DFT results

Task: estimate the RPA@r2SCAN result for YPdP in F-43m.
Answer: enthalpy of formation -1.13 eV per atom

Task: estimate the PET-OMAD-S (machine-learned potential) result for In4NSbAs2 in Pm, No. 6.
Answer: enthalpy of formation 0.01 eV per atom

Task: estimate the DFT-PBEsol result for ZnAg2Sr in R3m, No. 160.
Answer: enthalpy of formation -0.18 eV per atom

Task: estimate the DFT (LDA) result for In4AlAsBi4 in R3m (remark: doubtful: it includes the strain energy of another functional's geometry).
Answer: enthalpy of formation 0.01 eV per atom

Q: What does PET-OMat-S (machine-learned potential) give for Zn8Mg in I4/mmm, No. 139?
A: The enthalpy of formation is -0.02 eV per atom.

Task: estimate the DFT-PBEsol result for Ni2PtSc3 in P4/mmm, No. 123.
Answer: enthalpy of formation -0.74 eV per atom

Q: What does MACE-MPA-0 (machine-learned potential) give for KGeNO in Pmmn, No. 59?
A: The enthalpy of formation is -0.69 eV per atom.

Task: estimate the DFT-r2SCAN result for HfSH2 in Pmn2_1, No. 31.
Answer: enthalpy of formation -0.99 eV per atom

Q: What does r2SCAN-L give for Cd3S2Te in P3m1, No. 156?
A: The enthalpy of formation is -0.66 eV per atom.

Task: estimate the DFT-PBEsol result for Ag3PtTa2 in R-3m, No. 166.
Answer: enthalpy of formation 0.40 eV per atom

Q: What does DFT-HSE06 give for Ru3Ti3BP2 in P-62m, No. 189 (remark: doubtful: it includes the strain energy of another functional's geometry)?
A: The enthalpy of formation is -1.10 eV per atom.

Task: estimate the SOGGA result for In2CuSbSe2 in I-4m2, No. 119.
Answer: enthalpy of formation -0.20 eV per atom